Crystal	Case	Method	Remark	Formation energy from bulk rutile (P42/mnm) and free H2O molecules at 0 K [meV per cation]	Relative energy of the corresponding bulk phase (bulk rutile, P42/mnm, taken as zero) [meV per cation]
free-standing (112)-oriented anatase TiO2 film (I41/amd, 6 cation layers thick)	with 4 H2O taken up on each face per 29 Å² cell	r²SCAN+rVV10	not checked against measurements; these methods wrongly put other TiO2 phases below rutile	-308.7	-4.3